Q: What does DFT-PBEsol give for Sr₃SSe₂ (space group No. 164) (remark: without LO-TO splitting)?
A: The highest zone-center phonon frequency is 231 cm-1.

Q: What does BEEF-vdW give for La₂Ni₂Sn (space group No. 71) (same cell size and shape as La₂Pd₂Sn)?
A: The density of states within about 0.2 eV of the Fermi level is 0.598 states/eV per atom.

Task: estimate the PBEsol+DMFT result for K2TlVSe4 (space group I-42m).
Answer: calculated band gap 1.31 eV

Task: estimate the DFT-PBEsol result for In3GaAl2Sb6 (space group Pmm2) (remark: without LO-TO splitting).
Answer: highest zone-center phonon frequency 302 cm-1

Q: What does r2SCANh give for Pb2CdSn2S5 (space group R-3m)?
A: The calculated band gap is 0.76 eV.

Task: estimate the WC result for Pt₄Mg₃In₅ (space group No. 215) (remark: doubtful: it includes the strain energy of another functional's geometry).
Answer: energy of mixing from PtIn2 and PtMg2 in the Fm-3m structure -33.94 meV/atom

Q: What does DFT-PBEsol give for CoB₂O₄ (space group No. 15) (remark: not the ground state)?
A: The volume is 7.6 Å³/atom.

Task: estimate the DFT-PBEsol result for ScNbO4 (space group C2/m).
Answer: mean electron effective mass 1.00 m_e

Task: estimate the SCAN result for RuCuAl₆ (space group No. 225).
Answer: volume 14.1 Å³/atom

Q: What does DFT-PBEsol give for InPO₄ (space group No. 65) (+1.8% [010]/[100] shear strain)?
A: The energy relative to the unstrained cell is 0.314 meV/atom and the shear stress is 0.591 GPa.

Task: estimate the MACE-MPA-0 (machine-learned potential) result for ordered MgSe₀.₆Te₀.₄ (space group No. 160).
Answer: elastic constant C44 12.56 GPa, Poisson's ratio (Hill average) 0.345, longitudinal speed of sound in a polycrystal 4.362 km/s, transverse speed of sound in a polycrystal 2.123 km/s and elastic Debye temperature 228.8 K

Task: estimate the r2SCAN-L result for BaAgS₂ (space group No. 123).
Answer: calculated band gap 0.00 eV

Task: estimate the DFT-PBEsol result for Ti₄WPd₃ (space group No. 123).
Answer: volume 15.3 Å³/atom

Q: What does PET-OMAD-S (machine-learned potential) give for ordered Sn₀.₁₂₅Si₀.₃₇₅Ge₀.₅ (space group No. 160)?
A: The formation energy is 0.06 eV/atom.

Q: What does DFT (r2SCAN) give for Li₂AgAuTiS₄ (space group No. 23)?
A: The mean distance from Au to its 4 nearest neighbours is 2.514 Å.

Q: What does hybrid DFT (HSE06) give for ordered MgPbS₁.₅Se₀.₅ (space group No. 160)?
A: The calculated smallest direct gap is 1.972 eV.